First-principles data

r2SCAN with HSE06's shift run on amorphous Si–B–O (30.5 at.% Si, 3.4 at.% B and 66.1 at.% O) (remark: a learned potential made the glass) finished: theoretical Eg (Tauc) = 8.30 eV, refractive index n at λ = 633 nm = 1.453
r2SCAN with HSE06's shift run on amorphous Ta65Al35 oxide (remark: a learned potential made the glass) finished: theoretical Eg (Tauc) = 4.73 eV, refractive index n at λ = 633 nm = 1.994
r2SCAN with HSE06's shift run on amorphous Sn–Ge–W–Al–O (15.9 at.% Sn, 8.9 at.% Ge, 5.4 at.% W, 1.6 at.% Al and 68.2 at.% O) (remark: a learned potential made the glass) finished: theoretical Eg (Tauc) = 3.40 eV, refractive index n at λ = 633 nm = 1.923
r2SCAN with HSE06's shift run on amorphous Zn50W20Ge15Si15 oxide (remark: a learned potential made the glass) finished: theoretical Eg (Tauc) = 4.32 eV, refractive index n at λ = 633 nm = 1.860
r2SCAN with HSE06's shift run on amorphous Zn–W–Si–Sn–O (19 at.% Zn, 7.4 at.% W, 7.1 at.% Si, 3.7 at.% Sn and 62.8 at.% O) (remark: a learned potential made the glass) finished: theoretical Eg (Tauc) = 3.92 eV, refractive index n at λ = 633 nm = 1.864
r2SCAN with HSE06's shift run on amorphous Ge–Nb–Ta–Hf–O (9.2 at.% Ge, 8 at.% Nb, 7.4 at.% Ta, 6.2 at.% Hf and 69.2 at.% O) (remark: a learned potential made the glass) finished: theoretical Eg (Tauc) = 4.55 eV, refractive index n at λ = 633 nm = 1.985
r2SCAN with HSE06's shift run on amorphous GeTeS (atomic ratio Ge:Te:S = 30:37:33) (remark: a learned potential made the glass; this method failed a lab check: Tauc gap, between like materials) finished: theoretical Eg (Tauc) = 0.843 eV
r2SCAN with HSE06's shift run on amorphous La64Zr36 oxide (remark: a learned potential made the glass) finished: theoretical Eg (Tauc) = 5.11 eV, refractive index n at λ = 633 nm = 2.103
r2SCAN with HSE06's shift run on amorphous Si–Y–Al–O (19.2 at.% Si, 10.8 at.% Y, 6.1 at.% Al and 63.8 at.% O) (remark: a learned potential made the glass) finished: theoretical Eg (Tauc) = 6.39 eV, refractive index n at λ = 633 nm = 1.663
r2SCAN with HSE06's shift run on amorphous Ta–Bi–O (18.8 at.% Ta, 13.6 at.% Bi and 67.5 at.% O) (remark: a learned potential made the glass) finished: theoretical Eg (Tauc) = 4.07 eV, refractive index n at λ = 633 nm = 2.254
r2SCAN with HSE06's shift run on amorphous Ta86Ba14 oxide (remark: a learned potential made the glass) finished: theoretical Eg (Tauc) = 4.64 eV, refractive index n at λ = 633 nm = 2.084
r2SCAN with HSE06's shift run on amorphous GeAsSbTe (atomic ratio Ge:As:Sb:Te = 37:22:11:30) (remark: a learned potential made the glass; this method failed a lab check: Tauc gap, between like materials) finished: theoretical Eg (Tauc) = 0.358 eV